Q: What does HSE06 give for monoclinic BaBrFN<sub>2</sub>Sr<sub>3</sub> (space group #10)?
A: The average bond length from Ba to its 3 closest atoms is 2.725 Å and the average bond length from Sr to its 3 closest atoms is 2.618 Å.

Task: estimate the HSE06 result for monoclinic ordered Ba<sub>0.5</sub>Ca<sub>1.5</sub>AuO<sub>2</sub>Cl (space group #6).
Answer: average bond length from Ba to its 3 closest atoms 2.491 Å and average bond length from Ca to its 3 closest atoms 2.280 Å